First-principles data

According to B3LYP-D4/C-PCM, the first transition state in the aqueous cleavage of the Si-C bond of Si(OH)2F-CH3 (a cluster model of a low-k organosilicate) by OH⁻ with N(CH3)4⁺ (3 further explicit waters, etchant at 1 mol/L, its parts already together, associative path; at this point: Si-O forms) has a Si-C distance (bond to the leaving group) of 1.857 Å, a magnitude of the imaginary frequency of 127 cm-1, a Si-O distance (forming bond) of 2.438 Å and an angle between the forming bond and the bond to the leaving group of 84 degrees.